DFT results

DFT (r2SCAN) gives Co<sub>8</sub>NiSi<sub>4</sub>B<sub>2</sub> (I-42m, no. 121) an atomic volume of 10.0 Å³/atom.
r²SCAN+rVV10 gives the 121Sb Mössbauer spectrum of Sc<sub>6</sub>Bi<sub>5</sub>Sb (C2/m, no. 12) a Sb isomer shift relative to InSb of 1.37 mm/s and an antimony nuclear quadrupole coupling e²Qq of -0.14 mm/s.
r²SCAN+rVV10 shifted to the HSE06 gap gives C<sub>14</sub>H<sub>9</sub>CuN<sub>6</sub>S (P-1, no. 2) a static refractive index n(0) of 1.97, an ε<sub>inf</sub> of 3.90, an index of refraction n for 589 nm light of 2.14, a birefringence in the long-wavelength limit of 0.574, a birefringence at 589 nm of 0.719 and a lowest photon energy with direct absorption coefficient α<sub>dir</sub> ≥ 1 μm⁻¹ of 2.06 eV.
DFT (r2SCAN) gives Y<sub>2</sub>ScAuO (P4/mmm, no. 123) a resistivity–mean free path product along the worst axis of 21.6 ×10⁻¹⁶ Ω m² and a current spin polarisation P of -1 %.